[GGA-PBEsol] CaAu₃Zn₃, film with its surfaces parallel to the (0001) planes, ≈10-Å-thick layer with the outermost Ca substituted by La, indices in the ordered crystal's lattice basis: mean NN distance = 2.614 Å, height difference Δz between the highest and lowest atoms = 9.126 Å, distance from a substituted site to the nearest host atom in the film = 2.951 Å
[HSE] Ir₂CoGe₄, film with its surfaces parallel to the (110) planes, thickness: approx. 10 Å, indexing: ordered cell: average DOS within approximately ±0.2 eV of the Fermi level = 0.382 states/eV per atom
[LDA] Al₂S₃ (100) in No. 12, 22.3 Å slab: ionization energy = 6.16 eV
[GGA-PBEsol] quadruple perovskite YFe₄Cu₃O₁₂ in No. 204, point defect V(Fe)⁰, 40 atoms per supercell: average DOS within approximately ±0.4 eV of the Fermi level = 0.508 states/eV per atom, spin polarisation in the vicinity of the Fermi level = -34.87 %, total spin moment ms of the cell = 11.97 μB, maximum site-projected spin moment = 1.567 μB
[N12] VMoNi14 in Imm2 (remark: doubtful: it includes the strain energy of another functional's geometry): energy of mixing ΔE_mix (reference states: VNi₇ and MoNi₇, both in space group P6̄m2) = -1.580 meV/atom
[optPBE-vdW] Y₃Cu₂Ga₉ in No. 12, point defect Sn(Ga) (6-fold site), 1-in-18 replacement (remark: doubtful: it includes the strain energy of another functional's geometry): energy of substitution = 0.42 eV
[AFQMC] MgCN₂ in No. 166: atomization energy per atom = 5.391 eV atom⁻¹
[GGA-PBEsol] PtCu₂ (101̄0) in No. 164, 6.9 Å slab: average DOS within approximately ±0.2 eV of the Fermi level = 0.591 states/eV per atom
[r²SCAN+SOC] MgHfRhGa in No. 216, point defect In(Ga), 1-in-8 replacement: energy of substitution = 0.63 eV
[GGA-PBEsol] NiAu₄Cu₂ in No. 139: single-crystal elastic constant C33 = 166.8 GPa, single-crystal elastic constant C44 = 76.79 GPa, Poisson's ratio from the Hill-averaged bulk and shear moduli = 0.355
[SevenNet-0 (machine-learned potential)] CdZrF₆ in No. 225, point defect Fᵢ⁰, 32-atom simulation cell, with respect to the elemental phases: energy of formation = 0.77 eV
[HISS] V4N in Pm-3m: calculated bandgap energy = 0.00 eV
[LDA] TaSn₂ (010) in No. 70, 7.3 Å slab: calculated bandgap energy = 0.00 eV
[TPSS] Zr2TiGe2 in P4/mbm: average DOS within approximately ±0.4 eV of the Fermi level = 0.850 states/eV per atom
[HSE] ordered TiPtCuIn₀.₅Al₀.₅ in No. 115, point defect Nb(Ti) (14-fold site), 1-in-8 replacement: energy of substitution = 0.76 eV
[r²SCAN] Ag₂SnSSe₂ in No. 36: enthalpy of formation = -0.30 eV atom⁻¹
[PET-OMat-S (machine-learned potential)] V₂IrC (112̄0) in No. 194, 4.2 Å slab: surface energy = 3.01 J m-2
[HSE] Sn₂GeSi₉ in No. 25, point defect Al(Si) (site 4 of 9), 1-in-36 replacement: calculated maximum gap around the Fermi energy = 0.604 eV, calculated E_LUMO − E_HOMO = 0.000 eV
[MS-B86bl] Mg₆TiO₈ in No. 225, point defect Ga(Mg), 1-in-24 replacement (remark: doubtful: it includes the strain energy of another functional's geometry): energy of substitution = 4.08 eV
[r²SCAN+SOC] CrRh (110) in No. 123, 11.1 Å slab: E_vac − EF = 4.48 eV
[r²SCAN] hexagonal Laves phase ZrV₂: cell length a = 5.261 Å, lattice parameter c = 8.216 Å, ρ_calc = 6.513 g/cm3, mean NN distance = 2.704 Å, closest atom–atom distance = 2.568 Å; vs observed: a = 5.28, c = 8.66 Å (C14); ZrV2 (Fd-3m): density = 6.4 g/cm³
[r²SCAN] HfWSi in No. 62, point defect Ir(W), 1-in-8 replacement: energy of substitution = -0.21 eV
[r²SCAN] Cs2LuAgF6 in Fm-3m, (110) surface, 12.9 Å film: mean NN distance = 2.342 Å, vertical distance between the film's topmost and bottommost nuclei = 12.28 Å, closest atom–atom distance = 2.072 Å
[SevenNet-0 (machine-learned potential)] SrCaTe4 in P4/nbm: shear modulus (VRH average) = 9.14 GPa, VRH-averaged elastic modulus E = 25.16 GPa, single-crystal elastic constant C11 = 42.98 GPa, single-crystal elastic constant C12 = 38.05 GPa, single-crystal elastic constant C13 = 24.62 GPa, single-crystal elastic constant C33 = 45.27 GPa
[r²SCAN+SOC] Sr₂GaSbP (010) in No. 11, 8.8 Å slab: conduction band minimum below the vacuum level = 3.11 eV
[GGA-PBEsol] Ni₂Cu (100) in No. 15, 9.5 Å slab: magnetic moment = 0.34 μB per atom
[HSE] SrPdSb in P-6m2: average DOS within approximately ±0.2 eV of the Fermi level = 0.436 states/eV per atom, average vF = 7.058 10⁵ m/s
[vdW-DF2] BeTlCl₃ in No. 12 (remark: doubtful: it includes the strain energy of another functional's geometry): enthalpy of formation = -1.57 eV atom⁻¹
[r²SCAN] TiRh₅ (100) in No. 65, 3.8 Å slab: mean NN distance = 2.506 Å, vertical distance between the film's topmost and bottommost nuclei = 1.955 Å, closest atom–atom distance = 2.463 Å
[WC] CoNiCuAl₂ in No. 156, point defect Coᵢ⁰, 30-atom simulation cell, with respect to the elemental phases (remark: doubtful: it includes the strain energy of another functional's geometry): energy of formation = -1.37 eV
[OFR2] Cu₃Al in No. 139, point defect Pd(Cu) (site 2 of 2), 16.7% Pd substitution: average DOS within approximately ±0.4 eV of the Fermi level = 0.317 states/eV per atom
[r²SCAN] Zn₃SSe₂ in No. 156, point defect V(Zn)⁰ (site 4 of 6), 36 atoms per supercell: average outward movement of the atoms coordinating the defect site = 0.013 Å, max. displacement of host atoms = 0.146 Å